DFT results

1. two-atom system of uncharged Br and Sr in free space, lowest electronic state found, relative to the separate atoms: scalar-relativistic LDA (remark: not checked against measurements) interaction potential at an internuclear distance of 0.7 Å 656.7 eV, interaction potential at an internuclear distance of 0.8 Å 406.9 eV, interaction potential at an internuclear distance of 0.9 Å 265.6 eV, interaction potential at an internuclear distance of 1 Å 177.7 eV, interaction potential at an internuclear distance of 1.1 Å 119.9 eV, interaction potential at an internuclear distance of 1.2 Å 81.85 eV
2. reaction Ru(acac)* + O* → Ru* + CH3C(O)2CHC(CH3)O* on Ru(10-15), acac: acetylacetonate: optB88-vdW//rev-vdW-DF2 (remark: the same calculation in rev-vdW-DF2 missed its lab check; a much lower path may exist) ΔE‡ from the separately adsorbed reactants 2.36 eV
3. one Fe atom on free-standing pristine hexagonal bilayer SiO2: RPBE on r2SCAN+rVV10 geometries (remark: the same calculation in r2SCAN+rVV10 missed its lab check) E_ads at the most favorable site, referenced to the isolated atom, positive for binding -0.20 eV, transition-state energy for penetration relative to the free atom 1.07 eV
4. HCOOH* + F* → HCOO* + HF* step on the (211) surface of Ir: r2SCAN+rVV10//rev-vdW-DF2 (remark: not checked against measurements) reaction energy with each species adsorbed separately -0.31 eV
5. gaseous Ru(CO), name: carbonylruthenium: r2SCAN-D4//ωB97X-D3(BJ) (remark: not checked against measurements) vertical ionization energy 7.87 eV, ionization energy (adiabatic) 7.80 eV, vertical electron affinity EA_v 1.11 eV, EA_ad 1.20 eV, vertical detachment energy (VDE) of the anion 1.22 eV
6. Pt2Si (space group I4/mmm, #139), Si on Pt's site paired with one Pt vacancy: r2SCAN (remark: this method missed its lab check on diffusion in compounds) effective formation energy at 300 °C and exact stoichiometry 3.61 eV
7. bare W(110), reaction HfCl4 → HfCl3* + Cl* at a full inhibitor layer of hexafluoroacetylacetone (enol) (bound by Hhfac → C5HO2F6* + ½ H2; 2.0 per nm²), 1.48 nm² cell: rev-vdW-DF2//r2SCAN+rVV10 (remark: not checked against measurements) reaction energy before product desorption, relative to the separated reactants -1.28 eV
8. Mo (space group Im-3m, #229), randomly placed interstitial B atoms, 3.0 per 100 lattice sites: PBEsol DOS at EF 0.63 states/(eV atom)
9. fluorinated monoclinic HfO2(-111), with 18.3 F per nm², reaction Hf* + 4 F* + 3 C2H6(g) → Hf vacancy + HfF(C2H5)3(g) + 3 HF(g) at a top Hf atom (originally bonded to already come out onto the surface, 6.3 Å from its site, and has 6 F), in a rebuilt form of the surface, 1.31 nm² cell: ωB97M-V//r2SCAN+rVV10 (remark: r2SCAN+rVV10 missed its lab check on which materials etch; the surface has many rebuilt forms, and lower ones may exist; the surface is metastable, as it has a lower form) net reaction energy per atom removed 10.26 eV
10. homogeneous gas-phase protolytic reaction between Hf(CH3O)4 and HCl producing Hf(CH3O)3Cl and CH3OH: ωB97X-D3(BJ) entropy change of the reaction at 298 K and 1 bar 17.2 J/(mol K), zero-point energy correction to the reaction enthalpy 13.0 kJ mol⁻¹
11. dissociative electron attachment to gas-phase Nb(SH)2 producing Nb(SH)⁻ and SH: r2SCAN-D4//ωB97X-D3(BJ) (remark: not checked against measurements; a ground state's spin is unsure) 0 K thermochemical threshold energy 2.95 eV
12. InGaZnO4 with an amorphous structure, Zn atom (bonded to 4 O; 3.91 Å from the defect) at an O vacancy holding two H (charge 0; as two H on metals; the missing O was bonded to 1 Ga and 3 Zn; nearest metals Zn at 1.7 Å, Zn at 1.9 Å, Zn at 2.5 Å, Ga at 3.1 Å and In at 3.4 Å): LAK on r2SCAN geometries (remark: such values missed their lab check; a learned potential made the glass) ⁶⁷Zn quadrupole coupling constant (C_Q) -12.6 MHz